Simulation summary

* Ba8Sb3AsI4 in R-3m: r2SCAN+rVV10 mean Bader atomic volume of barium 31.3 Å3, mean Bader atomic volume of antimony 58.9 Å3, mean Bader atomic volume of arsenic 50.8 Å3, mean Bader atomic volume of iodine 57.6 Å3
* Zr3GeB in Cmcm: r²SCAN modulus of rigidity (G) 71.6 GPa, elastic modulus 182 GPa, Poisson coefficient 0.27, calculated density 6.48 g/cm^3, bulk modulus of elasticity 129 GPa, universal anisotropy index (5G_V/GR + KV/KR − 6) 1.6